Simulation summary

When a surface Hf atom (bonded to 6 O, and to O of the adsorbate; 1.1 Å below the adsorbate-free surface's top heavy atom) beside intact adsorbed H2O on bare m-HfO2(001) surface (0.95 nm⁻² coverage) is calculated with r2SCAN ΔSCF on r2SCAN+rVV10 geometries (remark: its lab check passed, but had no case like this; the surface is metastable, as it has a lower form; its calibration, in a metal, may not carry over; at best metastable, as a reacted form is lower; less sure for a transition metal in a compound), the Hf 4f7/2 binding energy (referenced to the vacuum level of the adsorbate-free surface, calibrated to one measured line) is 22.26 eV.
We ran PBEsol ΔSCF on r2SCAN+rVV10 geometries on a Hf atom (bonded to 4 N, and to O of the surface) of intact adsorbed Hf(NEtMe)4 on clean (100) surface of MgO (0.71 nm⁻² coverage) (remark: its lab check passed, but had no case like this; its calibration, in a metal, may not carry over; less sure for a transition metal in a compound) and found that its Hf 4f7/2 binding energy (referenced to the vacuum level of the adsorbate-free surface, calibrated to one measured line) is 19.81 eV.